DFT results

Cu2HgSiS4 in I-42m by DFT-r2SCAN -> average static dielectric constant 13.1, mean polar phonon frequency 22 meV, mean phonon energy 27 meV
HfZrO$_{4}$ in #65 by DFT-r2SCAN -> average static dielectric constant 28.0, mean polar phonon frequency 83 meV, mean phonon energy 44 meV; vs experimental value: Hf0.5Zr0.5O2 (alloy, Pca21): static permittivity = 33.66 (at 100 kHz, 12 nm ALD ferroelectric film between TiN electrodes, annealed at 500 °C, from butterfly-shaped voltage sweep, capacitance-voltage)